First-principles data

crystal & symmetry & theory & Voigt–Reuss–Hill shear modulus [GPa] & Young's modulus (Voigt–Reuss–Hill average) [GPa] & C11 [GPa] & C12 [GPa] & C44 [GPa] & Poisson's ratio (Hill) \\
\hline
Y3AlC & Pm-3m & PBEsol & 65.65 & 155.9 & 178.8 & 35.32 & 61.88 & 0.188 \\